Task: estimate the r2SCAN+U result for a neutral Ni vacancy in Na4Ni5Nb2O12 (P2) (Ni-rich).
Answer: defect formation enthalpy ΔHf 1.32 eV

Task: estimate the HSE06, as a correction to r2SCAN result for a Cs3LuH6(010) slab (C2/m) (remark: about 0.6 eV less on a face of like energy).
Answer: HSE06 ionization potential of the most stable surface 5.23 eV and electron affinity χ calculated with HSE06 1.43 eV

Task: estimate the r2SCAN+rVV10 result for MoHg7P12N (P63).
Answer: computed band gap 0.00 eV

Task: estimate the DFT (r2SCAN) result for KAuTe (P63/mmc).
Answer: incompressibility 32 GPa

Task: estimate the DFT (r2SCAN) result for Y2Hf3N6 (C2/m).
Answer: theoretical density 8.73 g/cc, formation energy ΔEcp relative to the most competing phases 32 meV atom⁻¹ and cohesion energy 6.99 eV per atom

Task: estimate the r2SCAN+rVV10 result for CdBeS2 (Pna21).
Answer: theoretical density 4.08 g/cc, formation energy ΔEcp relative to the most competing phases 25 meV atom⁻¹ and cohesion energy 3.83 eV per atom

Q: What does DFT (r2SCAN) give for Th3As5S (C2/m)?
A: The theoretical density is 8.56 g/cc, the formation energy ΔEcp relative to the most competing phases is -3 meV atom⁻¹ and the D(EF) is 0.22 per eV per atom.

Q: What does r2SCAN+rVV10 give for ordered Mg0.75Cd0.25Se (I-42m)?
A: The volume per atom is 26.5 Å³/atom.

Q: What does DFT (r2SCAN) give for BaGe2O5 (C2/m)?
A: The volume per atom is 12.5 Å³/atom.

Task: estimate the r2SCAN+rVV10 result for Cs3Ga2AlTe6 (C2/c).
Answer: modulus of rigidity 6 GPa and Young's modulus 17 GPa

Task: estimate the DFT (r2SCAN) result for SnV2Br6 (P2/m).
Answer: formation energy per atom -1.07 eV per atom

Q: What does hybrid DFT (HSE06) give for La3RhO7 (Cmcm)?
A: The computed band gap is 0.99 eV.